DFT results

According to optB88-vdW//rev-vdW-DF2, TaCl4 adsorbed on Si-terminated TaSi2(10-12) (remark: the same calculation in rev-vdW-DF2 missed its lab check; some starts fell apart, so it may be short-lived) has an Ead (negative = bound) of -2.40 eV and a formation energy relative to Ta(s), HCl(g) and H2(g) of -4.98 eV.
At the HSE06-D3//r2SCAN+rVV10 level, SiH3Cl on the 2×1 reconstructed Si(100) surface terminated by one H per dimer atom (adsorbed without dissociation, 0.85/nm²) (remark: not checked against measurements) shows an energy of adsorption, negative when adsorption is favorable of -0.39 eV.
At the ωB97M-V//r2SCAN+rVV10 level, imidazole adsorbed on hydroxylated α-Al2O3(0001), with 15.3 bridging OH per nm² (adsorbed without dissociation, 0.73/nm²) (remark: not checked against measurements) shows an energy of adsorption, negative when adsorption is favorable of -0.71 eV.
At the RPBE//rev-vdW-DF2 level, Rh(Me-amd)(CO)2 adsorbed on Si-terminated MnP-type RhSi(011) (axes b < a < c) (Me-amd: N,N'-dimethylacetamidinate) (remark: the same calculation in rev-vdW-DF2 missed its lab check; some starts fell apart, so it may be short-lived) shows an Ead (negative = bound) of -1.62 eV and a reaction energy of formation from solid rhodium and the gases CH4, NH3, H2O and H2 of 8.19 eV.
According to ωB97M-V//r2SCAN+rVV10, MoO2Cl2/a-InGaZnO4, clean amorphous surface (adsorbed without dissociation, 0.86/nm²) (remark: not checked against measurements; partly dissociated, with a bond stretched by over 18%; one small patch, and a learned potential made the glass; at best metastable, as a reacted form is lower in r2SCAN+rVV10) has an energy of adsorption, negative when adsorption is favorable of -3.11 eV.
According to CCSD(T)-corrected RPA+rSE//r2SCAN+rVV10, EtOH adsorbed on α-cristobalite SiO2(101) with 4.9 F per nm² (adsorbed without dissociation, 0.61/nm²) (remark: not checked against measurements) has an energy of adsorption, negative when adsorption is favorable of -0.42 eV.
At the r2SCAN+rVV10 level, phenol adsorbed on Ir(111), with a quarter layer of O in fcc hollows (2×2) (coverage 0.98 per nm², intact) (remark: not checked against measurements; a bond of the surface opens) shows an energy of adsorption, negative when adsorption is favorable of -2.03 eV.
At the RPBE//rev-vdW-DF2 level, Ti(CH3)2Cp2 adsorbed on Si-terminated TiSi(210) (axes b < c < a) (remark: the same calculation in rev-vdW-DF2 missed its lab check) shows an Ead (negative = bound) of 0.20 eV and a formation energy relative to Ti(s), CH4(g) and H2(g) of 13.53 eV.
According to HSE06-D3//r2SCAN+rVV10, trisilylamine adsorbed on hydroxylated monoclinic HfO2(-111), with 2.3 terminal OH and 2.3 bridging OH per nm² (adsorbed without dissociation, 0.76/nm²) (remark: not checked against measurements) has an energy of adsorption, negative when adsorption is favorable of -1.69 eV.
At the optB88-vdW//rev-vdW-DF2 level, adsorbed Al(C2H5)I2 on the Al-terminated γ-TiAl(110) surface (remark: the same calculation in rev-vdW-DF2 missed its lab check; some starts fell apart, so it may be short-lived) shows an Ead (negative = bound) of -1.97 eV and an energy of formation from Al(s), CH4(g), HI(g) and H2(g) of -2.73 eV.
At the RPBE//rev-vdW-DF2 level, SiCl2F2 adspecies on the Si termination of tetragonal WSi2(112) (remark: the same calculation in rev-vdW-DF2 missed its lab check) shows an Ead (negative = bound) of 0.18 eV and an E_form using HF, SiH4, HCl and H2 gases as references of -3.50 eV.
According to rev-vdW-DF2//r2SCAN+rVV10, MeSH adsorbed on hydroxylated anatase TiO2(001), with 4.7 terminal OH per nm² (adsorbed without dissociation, 0.78/nm²) (remark: not checked against measurements; the real surface's reconstruction is left out) has an energy of adsorption, negative when adsorption is favorable of -0.49 eV.
According to rev-vdW-DF2, GaMe3 adsorbed on W(110), with half a layer of O in threefold hollows (2×1) (adsorbed without dissociation, 0.88/nm²) (remark: not checked against measurements; at best metastable, as a reacted form is lower in r2SCAN+rVV10) has an energy of adsorption, negative when adsorption is favorable of -0.64 eV.
According to vdW-DF2, atomic chlorine on the bare Ag(111) surface (at an adsorbate coverage of 0.87 per square nanometre) (remark: the same calculation in r2SCAN+rVV10 missed its lab check) has an energy of adsorption, negative when adsorption is favorable of -2.82 eV and an Ead referenced to 0.5 Cl2 of -1.68 eV.
At the rev-vdW-DF2//r2SCAN+rVV10 level, RuCp2 adsorbed on bare monoclinic WO3(001) (adsorbed without dissociation, 0.92/nm²) (remark: not checked against measurements; the gap nearly closes, so it's sensitive to the cell and method) shows an energy of adsorption, negative when adsorption is favorable of -0.75 eV.
According to vdW-DF2, W(NtBu)2(NMe2)2 adsorbed on bare Co(0001) (adsorbed without dissociation, 0.68/nm²) (remark: the same calculation in r2SCAN+rVV10 missed its lab check) has an energy of adsorption, negative when adsorption is favorable of -0.78 eV.
At the RPBE-D3//r2SCAN+rVV10 level, clean InAs(110) with adsorbed TiCl4 (adsorbed without dissociation, 0.64/nm²) (remark: the same calculation in r2SCAN+rVV10 missed its lab check) shows an energy of adsorption, negative when adsorption is favorable of -0.84 eV.
At the r2SCAN+rVV10//rev-vdW-DF2 level, atomic F adsorbed on Si/Ti-terminated C54-TiSi2(131) (axes a < b < c) (remark: the same calculation in rev-vdW-DF2 missed its lab check) shows an Ead (negative = bound) of -5.74 eV and a reaction energy of formation from gaseous HF and gaseous H2 of -2.07 eV.
At the rev-vdW-DF2//r2SCAN+rVV10 level, AlMe3 adsorbed on β-Si3N4(0001) with 6.0 OH and 6.0 NH per nm² (coverage 0.67 per nm², intact) (remark: not checked against measurements; counts from the monomer, though the vapour can be largely dimers; the surface is metastable, as it has a lower form) shows an energy of adsorption, negative when adsorption is favorable of -0.98 eV.
At the optB88-vdW//rev-vdW-DF2 level, Ru(EtCp)(dmpd) adsorbed on Ru(0001) precovered with 7.5 O per nm² (1.59 nm² cell, dmpd: 2,4-dimethylpentadienyl) (remark: the same calculation in rev-vdW-DF2 missed its lab check on clean surfaces) shows an Ead (negative = bound) of -1.71 eV and a ΔΔE_ads vs. clean surface (positive = weaker binding) of -0.21 eV.
At the optB88-vdW//rev-vdW-DF2 level, Ru(dmbd)(CO)3 adsorbed on Al-terminated RuAl(100) precovered with 4.3 C2H5 per nm² (1.61 nm² cell, dmbd: 2,3-dimethylbutadiene) (remark: the same calculation in rev-vdW-DF2 missed its lab check on clean surfaces) shows an Ead (negative = bound) of -0.81 eV.
At the ωB97M-V//r2SCAN+rVV10 level, ZnCl2-adsorbed hydroxylated bixbyite In2O3 (111) surface, 3.4 bridging OH groups/nm² (adsorbed without dissociation, 0.56/nm²) (remark: not checked against measurements; a bond of the surface opens) shows an energy of adsorption, negative when adsorption is favorable of -2.42 eV.
According to r2SCAN+rVV10, acetylacetone (enol) adsorbed on a free monolayer of MoS2, with one top S in 16 missing (adsorbed without dissociation, 0.72/nm²) (remark: not checked against measurements) has an energy of adsorption, negative when adsorption is favorable of -0.55 eV.
According to RPBE-D3//r2SCAN+rVV10, clean MgO(100) with adsorbed H2S (adsorbed without dissociation, 0.71/nm²) (remark: not checked against measurements; at best metastable, as a reacted form is lower in r2SCAN+rVV10) has an energy of adsorption, negative when adsorption is favorable of -0.41 eV.